1. (010) GePd₅PtSi₂ surface [Amm2], film thickness 5.6 Å: v2-sregTM (remark: doubtful: the k-mesh, or the interpolation on it, may be too coarse) work function 4.69 eV
2. (10-10) PtRu₄ surface [P6₃/mmc], film thickness 7.0 Å: DFT-r2SCAN work function 5.01 eV
3. GdPdSb, (10-10) film, about 8 Å thick: LDA+U work function 4.74 eV
4. (10-10) Al₅PdY₃ surface [P-62m], film thickness 12.1 Å: DFT-r2SCAN work function 3.35 eV
5. TiWP2 [P-3m1], (10-10) surface, 11.0 Å film: HSEsol work function 4.69 eV
6. (100) BFe₂SiY surface [I4mm], film thickness 3.7 Å: DFT-HSE06 work function 3.60 eV
7. YNi4GaAl2 [R-3m], (11-20) surface, 4.0 Å film: DFT-r2SCAN work function 4.34 eV
8. Sr3In4Ge2 [C2/m], (110) surface, 4.3 Å film: DFT-HSE06 work function 2.98 eV
9. (11-20) Au₂CaGa₂Sr surface [P-3m1], film thickness 6.8 Å: HISS work function 3.40 eV
10. LaCuIn2, (001) film, about 11 Å thick (on the ordered crystal's own axes), with Al for the outermost In: DFT-PBEsol work function 3.96 eV
11. Y4Ga2N [I4/mmm], (001) surface, 7.4 Å film: DFT-HSE06 work function 2.83 eV
12. FePd3 [R-3m], (11-20) surface, 8.2 Å film: DFT-r2SCAN work function 4.52 eV
13. (110) AgHfZr₂ surface [P4/mmm], film thickness 11.1 Å: SCAN+rVV10 work function 3.92 eV
14. (110) GaOSc₃ surface [Cmcm], film thickness 9.5 Å: GAM work function 3.03 eV
15. RhPdZnGa [P4mm], (110) surface, 6.4 Å film: HSE12 work function 4.57 eV
16. (010) CrRh₂ surface [Cmcm], film thickness 6.8 Å: HSE12s (remark: doubtful: the cells may be in different spin or electronic states, so their differences needn't come from the stated change) work function 4.59 eV
17. (010) PdZn₅ surface [Cmmm], film thickness 17.3 Å: N12 work function 4.11 eV
18. CaLaCo4P4 [P4/mmm], (101) surface, 3.5 Å film: DFT-r2SCAN work function 4.62 eV
19. (001) Ba₂IrO₄ surface [I4/mmm], film thickness 6.6 Å: TM work function 2.10 eV
20. (0001) Al₄Ir₃ surface [R-3m], film thickness 20.2 Å: r2SCAN+rVV10+SOC work function 4.62 eV
21. CuGaY₂, (110) film, approximately 7 Å thick, with Au on the outermost Ga sites: SOGGA work function 3.33 eV
22. (110) PPd₄Si surface [I4₁/amd], film thickness 6.0 Å: optB88-vdW work function 4.72 eV
23. (110) Au₄Ni surface [I4/m], film thickness 8.9 Å: AM05 work function 4.99 eV
24. Sr2Pt3Zn6, (10-10) film, about 13 Å thick (on the ordered crystal's own axes), with Pd for the outermost Pt: DFT-PBEsol work function 3.21 eV
25. TaNbAgS4, neutral Ta vacancy in a sheet, 28-atom cell: DFT-PBEsol (remark: doubtful) work function 5.83 eV
26. Mg₂PdSn₂, (101) film, around 9 Å in thickness, indices relative to the ordered structure's axes, outermost Mg exchanged for Cd: DFT-PBEsol work function 4.03 eV
27. GeZr₂, (101) film, approximately 10 Å thick: rMGGAC work function 3.29 eV
28. (100) Bi₄Ni surface [P4/nbm], film thickness 6.5 Å: HISS+SOC work function 4.00 eV
29. AsSiTe₂Ti₂, neutral Te vacancy (V_Te) in a sheet, 24-site supercell: vdW-DF-cx (remark: doubtful) work function 4.66 eV
30. CaPtCuGa2 [P4/nmm], (100) surface, 6.4 Å film: DFT-HSE06 (remark: doubtful) work function 3.88 eV
31. (100) Mo₈NbW₂ surface [C2/m], film thickness 11.2 Å: WC work function 3.62 eV
32. (110) AlY₂Zn surface [Fm-3m], film thickness 10.0 Å: DFT-HSE06 work function 3.64 eV